Task: estimate the r2SCAN+DMFT at 600 K with a fixed double counting, paramagnetic result for Y3Ni2Si2 (Immm).
Answer: paramagnet's gap by DMFT 0.0 eV, mass enhancement by DMFT 1.07, electronic heat capacity coefficient γ by DMFT, per formula unit 11.1 mJ/(mol K²), largest instantaneous local moment along one axis by DMFT 0.97 μB and paramagnet's largest lasting local moment along one axis by DMFT 0.05 μB

Task: estimate the r2SCAN+U result for InMoF6 (R-3).
Answer: density 4.68 g/cm³ and energy above competing phases 2 meV/atom

Q: What does r²SCAN give for Ti3WC4 (R-3m)?
A: The bulk modulus is 293 GPa.

Q: What does r2SCAN+rVV10 give for the (010) surface of Nd3Bi7 (Immm)?
A: The surface energy is 0.7 J/m2.

Task: estimate the r2SCAN+U result for FeSbO3(102) surface (Pnma) (remark: perhaps lowered by a distortion).
Answer: surface energy 0.2 J/m2

Q: What does AFQMC on cohesion (against r2SCAN) give for Ga3AlN4 (Pm)?
A: The correction by AFQMC to the cohesive energy is 0.10 eV per atom.

Q: What does r2SCAN+rVV10 give for La3PI3 (I4132)?
A: The formation energy is -1.7 eV/atom.

Q: What does r2SCAN+DMFT at 600 K with a fixed double counting, paramagnetic give for Sc5Co (C2/m)?
A: The paramagnet's gap by DMFT is 0.0 eV, the mass enhancement by DMFT is 1.05, the electronic heat capacity coefficient γ by DMFT, per formula unit is 18.5 mJ/(mol K²), the instantaneous local moment by DMFT is 1.401 μB and the lasting local moment by DMFT is 0.20 μB.

Task: estimate the r²SCAN result for NaSrPO4 (P61).
Answer: shear modulus 33 GPa and Young's modulus 83 GPa

Task: estimate the r2SCAN+rVV10 result for Ag2BeSnTe4 (I-4).
Answer: formation energy -0.2 eV/atom

Q: What does r²SCAN give for cubic calcium zirconium hexafluoride?
A: The volume is 19 Å³/atom.

Task: estimate the r²SCAN result for Tc4Co11Ge5 (R-3m).
Answer: largest atomic moment 1.74 μB, magnetisation 1.10 T, size of the spin polarisation at Fermi level 59 % and lead of parallel spins over the best other order 36 meV per magnetic atom